Simulation summary

Crystal  Method  Remark  Result
the gas-phase reaction HfEt3 → HfEt2 + Et  r2SCAN-D4//PBE0-D3(BJ)  not checked against measurements  ΔH$_{diss}$(298 K) of the bond 274.7 kJ/mol
the gas-phase reaction Be(NMe2)2 → Be(NMe2) + NMe2  r2SCAN-D4//PBE0-D3(BJ)  not checked against measurements  ΔH$_{diss}$(298 K) of the bond 390.6 kJ/mol
gas-phase reaction Si(OH)3 → Si(OH)2 + OH  CCSD(T)//PBE0-D3(BJ)  not checked against measurements  ΔH$_{diss}$(298 K) of the bond 328.1 kJ/mol
gas-phase reaction Co(EtCp)2 → Co(EtCp) + EtCp  ωB97M-V//PBE0-D3(BJ)  not checked against measurements; a ground state's spin is unsure  ΔH$_{diss}$(298 K) of the bond 352.4 kJ/mol; Gibbs energy change on reaction at 298 K and 1 bar 286 kJ/mol; Gibbs energy change on reaction at 500 K and 1 bar 240 kJ/mol; Gibbs energy change on reaction at 700 K and 1 bar 195 kJ/mol
the gas-phase reaction MoF → Mo + F  CCSD(T)//PBE0-D3(BJ)  -  ΔH$_{diss}$(298 K) of the bond 459.5 kJ/mol
gas-phase reaction Ga(SiCl3)Cl2 → GaCl2 + SiCl3  CCSD(T)//PBE0-D3(BJ)  not checked against measurements  ΔH$_{diss}$(298 K) of the bond 283.5 kJ/mol
gas-phase reaction Y(OtBu)3 → Y(OtBu)2 + OtBu  PBE0-D3(BJ)  not checked against measurements  ΔH$_{diss}$(298 K) of the bond 441.5 kJ/mol; ΔS(298 K, 1 bar) for the reaction 164 J/(mol K)
gas-phase reaction Al(OH)2 → Al(OH) + OH  PBE0-D3(BJ)  not checked against measurements  ΔH$_{diss}$(298 K) of the bond 331.0 kJ/mol; ΔS(298 K, 1 bar) for the reaction 138 J/(mol K)